DFT results

Calculations on a surface Ru atom (bonded to 9 Ru, and to C of the adsorbate; level with the adsorbate-free surface's top heavy atom) beside intact adsorbed ZrCp(NMe2)3 on clean Ru(0001) (coverage 0.99 per nm²) with r²SCAN+rVV10 (remark: partly dissociated, with a bond stretched by over 18%) yield a shortest bond length Ru-Ru of 2.57 Å, a longest bond length Ru-Ru of 2.74 Å and a bond length Ru-C (to the adsorbate) of 2.52 Å.